HSE06 hybrid DFT gives Bi incorporated on the Al sublattice in α-alumina (charge +1, spin 1/2, about C3 symmetry, nucleus: O with 4 Al at 1.83 to 2.00 Å, 4.2 Å from the atom with the most spin, mean of 3 alike) a ¹⁷O hyperfine coupling (A_xx + A_yy + A_zz)/3 of -5.55 MHz, a uniaxial hyperfine constant b of the oxygen-17 nucleus (A∥ = a + 2b) of -1.98 MHz, a site spin magnetisation (Voronoi-cell integration) of 0.011 electrons, an atomic s spin population ρ_s (PAW sphere) of 0.001 electrons and a l = 1 component of the spin population in the atom's PAW sphere of 0.009 electrons.
DD-PBE0 on HSE06 geometries gives S on O's site in monoclinic ZrO2 in P21/c (charge +3, spin 1/2, on the O site with 3 Zr at a mean 2.09 Å, about C1 symmetry, nucleus: O with 1 S at 1.64 Å and 3 Zr at 2.25 to 2.38 Å, 1.64 Å from the atom with the most spin) (remark: this charge is never the stable one) a ¹⁷O hyperfine coupling (A_xx + A_yy + A_zz)/3 of -12.5 MHz, a uniaxial hyperfine constant b of the oxygen-17 nucleus (A∥ = a + 2b) of -19.4 MHz, a C_Q(¹⁷O) of -8.00 MHz and a site spin magnetisation (Voronoi-cell integration) of 0.104 electrons.
r2SCAN on HSE06 geometries gives W on Hf's site next to Zr on Hf's site in monoclinic HfO2 in P21/c (charge 0, spin 1, about C1 symmetry, nucleus: O with 1 W at 2.13 Å and 3 Hf at 2.14 to 2.25 Å, 2.13 Å from the atom with the most spin) (remark: in a test radical the isotropic part was over 25% off the all-electron value) a ¹⁷O hyperfine coupling (A_xx + A_yy + A_zz)/3 of -3.51 MHz and a uniaxial hyperfine constant b of the oxygen-17 nucleus (A∥ = a + 2b) of -2.56 MHz.